- Ca3ZnAl3Ge2 (calcium zinc aluminum germanide) in P31m, Cu on the Ge site, 1/6 substitution: LDA (remark: doubtful: it includes the strain energy of another functional's geometry) substitution energy 1.20 eV
- Fe5Co3B8 (iron cobalt boride) in Cm, Zn on the Co site (site 1 of 2), 1/6 substitution: PBEsol density of states within about 0.4 eV of the Fermi level 0.702 states/eV per atom, spin polarisation near the Fermi level -41.65 %, net spin moment of the cell 7.152 μB, largest spin moment on one atom 1.026 μB
- La2Rh3ZnP4 (lanthanum rhodium zinc phosphide) in P-4m2, neutral Rh vacancy (5-fold site), 30-site supercell, all Δμ = 0 relative to the elemental phases: PBEsol defect formation energy 2.27 eV
- Ta5Au intermetallic in Cmmm: HSE06 (remark: doubtful: it includes the strain energy of another functional's geometry) energy of formation -0.03 eV/atom